Simulation summary

Crystal	Symmetry	Case	Functional	Remark	Result
reaction AlCl3* → AlCl2* + Cl* on Al/Sc-terminated Al3Sc(111) precovered with 2.5 (MeCp) per nm²	-	supercell area of 2.03 nm²	optB88-vdW//rev-vdW-DF2	the same calculation in rev-vdW-DF2 missed its lab check on clean surfaces' barriers; the saddle has no imaginary mode on a rigid slab; the surface itself rearranges; the layer rearranges into a higher form than its reference, and a lower one may exist; may include a further rebuilding of the surface; the clean surface's cell may differ in width	coverage-induced shift of the transition-state energy from its clean-surface value, both relative to the gas phase 0.33 eV
wurtzite gallium nitride	-	substitutional B impurity at the Ga site complexed with a substitutional Ca impurity at the Ga site, charge 0, Cs symmetry, local vibrational mode: the 9th highest of 9, in a phonon gap	r2SCAN	its lab check passed, but had no case like this	harmonic vibrational wavenumber 434 cm^-1; ω_harm (defect B: ¹¹B → ¹⁰B) 437 cm^-1
H-covered Si(001)-2×1	-	reaction Si(SiH3)4(g) + H* → Si(SiH3)3* + SiH4(g) (exchange with a surface group; the two bonds swap partners) at a surface Ge atom next to Si, 2.36 nm² cell	rev-vdW-DF2//r2SCAN+rVV10	not checked against measurements	E_ads before reaction (negative = bound) -0.53 eV; energy of the separated products relative to the separated reactants -0.71 eV
substitutional Mg on the Ta site in amorphous Ta75Si25	-	unweighted average over sites	r2SCAN	a learned potential made the glass	Bader partial charge of magnesium 1.55 e; Bader atomic volume of Mg 5.1 Å^3; Mg magnetic moment 0 Bohr magnetons; minimum interatomic distance to Mg 2.52 Å
Ti(N(CH3)2)3Cp adsorbed on Si-terminated C54-TiSi2(111) precovered with 8.8 Cl per nm²	-	1.82 nm² cell	optB88-vdW//rev-vdW-DF2	the same calculation in rev-vdW-DF2 missed its lab check on clean surfaces; may include a further rebuilding of the surface	energy of formation from gaseous Ti(N(CH3)2)3Cp -1.03 eV
HfO2/SiO2 on Si0.75Ge0.25(001) strained to Si	-	O atom (bonded to 2 Si at 1.65 to 1.66 Å with an angle of 144°; 3.3 Å from the defect's centre; 2.8 Å into the amorphous SiO2 from the SiO2/HfO2 interface nearest the channel's lower face) at a Si dangling bond (backed by two Ge and one Si) with added S (charge -1; 0.2 Å into the Si0.75Ge0.25 from the Si0.75Ge0.25/SiO2 interface at the channel's lower face) in a stack	HSE06	one small model of the interface; the alloy is an ordered stand-in	oxygen partial atomic charge (IAO scheme, ground state) -0.90 e
carbon (C)	Fd-3m, cubic	substitutional Al dopant complexed with a substitutional N dopant, charge +1, spin 1/2, about Cs symmetry, nucleus: C with 4 C at 1.53 to 1.54 Å, 2.37 Å from the atom with the most spin, mean of 2 alike	r2SCAN on HSE06 geometries	probably depends on the cell's size	site spin magnetisation (Voronoi-cell integration) 0.023 electrons
the aqueous reaction HF + SiF3(CH2Cl) → CH3Cl + SiF4	-	undissociated molecules at 1 mol/L in pure water, no explicit solvent	r2SCAN-D4/SMD//B3LYP-D4	checked against only a few measurements; the continuum hydrates HF too weakly	ΔrG(25 °C) -130.0 kJ mol⁻¹
cobalt (Co)	P63/mmc, hexagonal	isolated [0001] nanowire with a diameter of 1.34 nm, made, periodic cell containing 54 atoms	RPBE on rescaled PBEsol geometries	not checked against measurements	energy ΔE above the bulk crystalline phase (T = 0 K) 0.437 eV atom⁻¹; effective surface energy γ_eff at 0 K (excess energy per nominal area) 2.16 J/m²
amorphous multicomponent oxide with In, Ga and Zn cations in a mole ratio of 2:3:1	-	O atom (neighbours Ga at 1.96 Å (which has 5 O), Zn at 2.06 Å (5 O), In at 2.11 Å (5 O), In at 2.32 Å (5 O); 2.42 Å from the defect) at an O vacancy (charge +2; the missing O was bonded to 2 In, 1 Ga and 1 Zn; nearest metals In at 2.1 Å, Ga at 2.2 Å, In at 2.3 Å, Zn at 2.6 Å and In at 3.2 Å)	LAK on r2SCAN geometries	such values missed their lab check; a learned potential made the glass; the sign means little, as η is near 1	¹⁷O quadrupole coupling constant (C_Q) 2.16 MHz; quadrupole asymmetry parameter η 0.74
ordered Hf0.5Zr0.5O2	Pc, monoclinic	substitutional Al impurity at the Hf site complexed with a substitutional Ta impurity at the Hf site, polar orthorhombic phase, Hf and Zr in alternate (001) planes, charge -1, spin 1/2, about C1 symmetry, nucleus: O with 1 Ta at 2.04 Å, 1 Zr at 2.12 Å and 1 Hf at 2.16 Å, 2.04 Å from the atom with the most spin	HSE06	-	¹⁷O HFC principal value Aii (lowest in magnitude) -3.21 MHz; intermediate-magnitude principal value of the ¹⁷O hyperfine tensor 7.23 MHz; ¹⁷O principal hyperfine coupling constant (largest in magnitude) 8.40 MHz; core correction A1c to the ¹⁷O Fermi-contact hyperfine coupling 0.92 MHz
SiO2 on 4H-SiC(11-20)	-	C vacancy (charge +2; 0.8 Å into the 4H-SiC from the interface; nearest its centre are O at 0.3 Å, Si at 1.7 Å and Si at 1.9 Å) in a stack	PBEsol on HSE06 geometries	atoms' shifts narrowly missed their lab check; one small model of the interface; atoms move off their sites	defect-induced C 1s core-level binding-energy shift without final-state effects, for an individual atom 2.9 Å from the defect centre 1.31 eV; initial-state C 1s BE shift due to the defect for the atom with the lower of 2 distinct values 3.0 Å from its center 0.98 eV; initial-state C 1s core-level shift (CLS) in binding energy due to the defect for a single atom at 3.0 Å from its centre (higher in value of 2 inequivalent sites there) 1.22 eV; initial-state C 1s BE shift due to the defect for the atom with the lower of 2 distinct values 3.1 Å from its center 0.79 eV; mean initial-state C 1s core-electron binding energy shift (ΔCEBE) induced by the defect on 2 atoms lying 3.1 Å from its centre, the higher in value of 2 classes at that radius 1.03 eV; defect-induced O 1s core-level binding-energy shift without final-state effects, for an individual atom 3.1 Å from the defect centre 1.34 eV
wurtzite aluminum nitride	P63mc, hexagonal	substitutional Ge impurity at the Al site complexed with a N vacancy, total spin moment of 1 μB in the +1 charge state and 0 μB in the 0 charge state	DD-r2SCAN	such barriers missed their lab check, and real ones can be far lower	classical e⁻ capture barrier (CCD curve crossing, q_initial = +1) 0.96 eV; Marcus barrier for electron capture in charge state +1 0.91 eV
protolytic elimination of HCl from SnCl4 + HBr to form SnBrCl3 in the gas phase	-	-	r2SCAN-D4//ωB97X-D3(BJ)	the same calculation in ωB97M-V missed its lab check on activation energies	activation enthalpy at 298 K relative to the separated reactants on the singlet surface 46.5 kJ mol⁻¹
N6Ta5	P63/mcm, hexagonal	vanadium interstitial	PBEsol on r2SCAN geometries	not checked against measurements	heat of solution of V from bulk vanadium 0.99 eV
a-InGaZnO4 (low density, 4.75 g/cc)	-	Zn atom (bonded to 4 O; to 3 O without the defect; 2.58 Å from the defect) at interstitial H (charge +1; as a hydroxyl; nearest metals Ga at 2.4 Å, Zn at 2.6 Å, In at 2.7 Å, Ga at 3.2 Å and Zn at 3.3 Å)	r2SCAN	such values missed their lab check; a learned potential made the glass; includes a lasting rearrangement of the glass	nuclear quadrupole coupling constant C_Q of ⁶⁷Zn -38.1 MHz; quadrupole asymmetry parameter η 0.54